Computed values

The reaction RuCpEt(CO)2 → Ru(C5H5)Et(CO)* + CO (RuCpEt(CO)2 = dicarbonyl(cyclopentadienyl)(ethyl)ruthenium) on Si(100)-(2×1):H with one H per dimer atom (10 Pa gas pressure, 1.18 nm² cell) was studied in transition-state theory on ωB97M-V//r2SCAN+rVV10 (remark: r2SCAN+rVV10 missed its lab check on sticking probabilities; a lower path may exist; with estimated vibrations), where its common logarithm of the forward reaction rate coefficient (per second, from the adsorbed state) at 250 °C equals -10.6.
Within PBEsol on r2SCAN+rVV10 geometries, a slab model of the antipolar orthorhombic Pbca Hf0.5Zr0.5O2 (211) surface (free-standing, 5 cation layers) (10.0 x 5.2 x 5.1 Å reference cell for hkl, interleaved Hf and Zr planes, top and bottom surfaces each with 8 H2O adsorbed per 90 Å² cell) (remark: not checked against measurements) is found to have an excess energy over the bulk monoclinic (P21/c) polymorph and free H2O molecules at 0 K of -57.6 meV per cation and an E(parent bulk) − E(monoclinic P21/c bulk) of 40.9 meV per cation.
Within rev-vdW-DF2, cyclo[CH(SiH)CHCHCHCH]* -> (Cp)* + SiH* on Si-terminated TaSi2(10-12) (remark: not checked against measurements) is found to have an energy change of the surface reaction, each species adsorbed on its own of 0.11 eV.
The point defect Co(Si) in orthorhombic rhodium silicide (RhSi) (Pnma, No. 62) was studied in RPBE, where its local magnetic moment of the Co defect atom, positive when parallel to the cell's total moment equals 1.95 μB.
H(i)–V(Ti) in rutile titanium dioxide (P4_2/mnm, No. 136) (net charge -3 e) was studied in r²SCAN (remark: such values missed their lab check, which had only other elements), where its initial-state Ti 2p core-level shift ΔEB with respect to the perfect crystal for the atom at 2.6 Å from the defect centre equals -0.31 eV, its initial-state ΔEB(Ti 2p), defective minus perfect crystal, for a single atom 3.1 Å from the defect centre (lower signed value of 2 site types there) equals -0.53 eV, its initial-state ΔEB(Ti 2p) w.r.t. perfect crystal (one atom at r = 3.1 Å from defect center, higher-valued of 2 site types at this r) equals -0.07 eV, its initial-state Ti 2p core-level shift ΔEB with respect to the perfect crystal for the atom at 3.2 Å from the defect centre equals -0.29 eV, its initial-state Ti 2p core-level shift ΔEB with respect to the perfect crystal for the atom at 3.4 Å from the defect centre equals -0.27 eV and its initial-state Ti 2p core-level shift ΔEB with respect to the perfect crystal for the atom at 3.6 Å from the defect centre equals -0.28 eV.
the aqueous cleavage of the Al-N bond of [Al(OH)3-NH2]⁻ (a cluster model of AlN in an alkali) by OH⁻ (3 further explicit waters, etchant at 1 mol/L, hydrolysis) was studied in ωB97M-V/C-PCM//B3LYP-D4 (remark: this method missed its lab check; continuum solvation is poor at so high a charge; the metal has fewer neighbors than in many solids, so may react far more easily than its film; the metal may hold too few waters; ωB97M-V's barriers on metals are below measured ones), where its effective activation Gibbs energy at 25 °C (maximum rise above the lowest preceding minimum, reactants included) equals 3.5 kJ/mol and its log10 of the per-bond transition state theory rate in s⁻¹ at 25 °C in 1 M etchant equals 12.2.
Within DD-r2SCAN, V(In)–W(In) in monoclinic IGZO (InGaZnO4) (P2/m, No. 10) (no cation disorder, lowest-energy defect geometry at each charge) (remark: the supercell may bias an open shell's anisotropy; not checked against measurements) is found to have a P_min (q = -1, EF at VBM), lowest principal value of the elastic dipole tensor Pij (P > 0 for expansion) of -6.1 eV, an elastic dipole tensor, middle principal component, q = -1, EF at VBM, positive if the defect expands the lattice of -5.2 eV and a most positive principal value of the elastic dipole tensor for charge state -1, Fermi level pinned at the VBM (positive for an expansive defect) of 0.7 eV.
An N atom (bonded to 5 Ti at 2.08 to 2.19 Å; 2.9 Å from the defect's centre; in the electrode's outer plane) at F on N's site (in the electrode's outer plane) in a stack of (010)-oriented monoclinic HfO2 between two (001)-oriented TiN electrodes with O added at an areal density of 3.7 nm⁻² was studied in PBEsol ΔSCF on r2SCAN geometries (remark: atoms' shifts narrowly missed their lab check; one small model of the interface), where its N 1s core-level shift (CLS) referenced to the same atom in the defect-free cell equals -0.17 eV, its initial-state component of the N 1s CLS vs. the same atom in the defect-free cell equals -0.13 eV and its N 1s chemical shift due to final-state effects, relative to the same atom in the defect-free system equals -0.04 eV.